Simulation summary

r2SCAN+SOC run on In2Ga2PAs3 in C2, Ge substituting for As (site 1 of 2), 1 in 12 finished: substitution energy E_sub = 1.47 eV
GGA-PBEsol run on ScAlGe in P4/nmm, (100) surface, 11.6 Å film finished: density of states N(E) averaged over approximately E_F ± 0.2 eV = 0.578 states/eV per atom
PBEsol+U run on hexagonal GdCd2 in P6/mmm, Lu(Gd) defect, with 25% lutetium finished: density of states N(E) averaged over approximately E_F ± 0.4 eV = 0.627 states/eV per atom, spin polarization near the Fermi level = 13.64 %, total magnetic moment per cell = 23.05 Bohr magnetons, highest spin moment of any atom = 7.069 Bohr magnetons
PET-MAD-S 1.6 (machine-learned potential) run on triclinic Y2Pt2Ga2Sn in P1 finished: B_0 = 102 GPa
optB88-vdW run on orthorhombic TaRuSi in Pnma finished: theoretical bandgap = 0.00 eV; vs observed: TaRuSi (oI36, Ima2): band gap 0 eV (a metal, no gap)
HSE run on NbW2S3Te3 in Cm, Se substituting for S (site 2 of 3), 1 in 9 finished: density of states N(E) averaged over approximately E_F ± 0.4 eV = 0.249 states/eV per atom
GGA-PBEsol run on tetragonal Ga2Se3 in I4_1md finished: formation energy from the elements = -0.55 eV/atom; vs observed: Ga2Se3 (phase not stated): formation enthalpy -406 kJ/mol
PBEsol+SOC run on D03 Fe3Al, Ga(Fe) defect (next to 8 Fe), with 16.7% gallium finished: largest orbital moment magnitude on any atom = 0.053 Bohr magnetons
GGA-PBEsol run on trigonal YAlSi2 in P-3m1, neutral V(Y) defect, 32-site supercell, all Δμ = 0 relative to the elemental phases (remark: doubtful) finished: formation energy = 3.43 eV
PET-MAD-S 1.6 (machine-learned potential) run on monoclinic Cu4Cd2Si2Te3Se5 in Cm finished: formation energy from the elements = -0.28 eV/atom
HSE06+D3(BJ) run on monoclinic Mo2SSe2Te in Cm, As(Te) defect (site 2 of 2), site fraction 1/4 (remark: doubtful) finished: theoretical largest E_g near the Fermi energy = 0.526 eV
vdW-DF-cx run on rhombohedral Na2CdSnBr6 in R3, In(Sn) defect, site fraction 1/4 finished: total magnetic moment per cell = 1 Bohr magnetons, highest spin moment of any atom = 0.368 Bohr magnetons
N12-SX run on Ag2WSe4, two-dimensional (2D) nanosheet finished: electron affinity (EA) = 3.50 eV
GGA-PBEsol run on monoclinic Sn5Se4(010) surface in P2_1/c, 11.4 Å thick layer finished: average nearest-neighbor distance ⟨d_NN⟩ = 2.686 Å, distance between the top and bottom atomic planes of the slab = 9.907 Å, shortest interatomic distance d_min = 2.628 Å
GGA-PBEsol run on tetragonal MgAl2SnAs4 in I-42m finished: c33 = 87.36 GPa, c44 = 37.84 GPa, largest normal-mode wavenumber at the simulation cell's Brillouin-zone center = 347.5 cm^-1, Poisson's ratio (Voigt–Reuss–Hill average) = 0.297, polycrystalline longitudinal sound velocity = 4.921 km/s, polycrystalline transverse sound velocity = 2.643 km/s
MACE-MPA-0 (machine-learned potential) run on tetragonal ZrNbMn2 in P4/mmm finished: c44 = 48.31 GPa, Poisson's ratio (Voigt–Reuss–Hill average) = 0.327, polycrystalline longitudinal sound velocity = 5.675 km/s, polycrystalline transverse sound velocity = 2.879 km/s, Debye temperature (elastic) = 386.5 K